DFT results

Ti$_5$NbO$_{12}$ [C2/m]
functional: DFT-r2SCAN
magnetic moment at the Nb site: 0.09 μB

spinel-type Fe$_2$AlO$_4$
functional: DFT-r2SCAN
magnetic moment at the Fe site: 3.75 μB
magnetic moment at the O site: 0.22 μB

GdAl2Si2 [P-3m1]
functional: DFT-r2SCAN
magnetic moment at the Gd site: 7.10 μB

Ca$_2$BiPtO$_6$ [P2$_1$/c]
functional: DFT-r2SCAN
magnetic moment at the Bi site: 0.08 μB
magnetic moment at the Pt site: 0.14 μB

Ba$_8$Rh$_3$S [R-3m]
functional: r2SCAN+rVV10
magnetic moment at the S site: 0.04 μB

NiRhF6 [R-3]
functional: DFT-r2SCAN
magnetic moment at the Ni site: 1.77 μB
magnetic moment at the Rh site: 0.55 μB
magnetic moment at the F site: 0.08 μB

VO2 [Pbca]
functional: DFT-r2SCAN
magnetic moment at the V site: 0.81 μB

La$_3$FeO$_7$ [Cmcm]
functional: DFT-r2SCAN
magnetic moment at the Fe site: 2.38 μB

CaEuBr$_4$ [P2/m]
functional: r2SCAN+rVV10
magnetic moment at the Eu site: 6.89 μB

NbV2O7 [Pa-3]
functional: DFT-r2SCAN
magnetic moment at the Nb site: 0.13 μB
magnetic moment at the V site: 0.26 μB

MnTaS$_4$ [C2/m]
functional: r2SCAN+rVV10
magnetic moment at the Mn site: 3.53 μB
magnetic moment at the Ta site: 0.14 μB

GdNi$_4$Au [F-43m]
functional: DFT-r2SCAN
magnetic moment at the Gd site: 7.10 μB
magnetic moment at the Ni site: -0.48 μB

EuGa2I6 [R3]
functional: r2SCAN+rVV10
magnetic moment at the Eu site: 6.93 μB

CaLaFe$_2$O$_6$ [Pmn2$_1$]
functional: r2SCAN+U
magnetic moment at the Fe site: 3.76 μB

HfVS$_4$ [C2/m]
functional: r2SCAN+rVV10
magnetic moment at the V site: 1.14 μB

Ni$_2$GaO$_4$ [Fd-3m]
functional: DFT-r2SCAN
magnetic moment at the Ni site: 1.33 μB
magnetic moment at the O site: 0.05 μB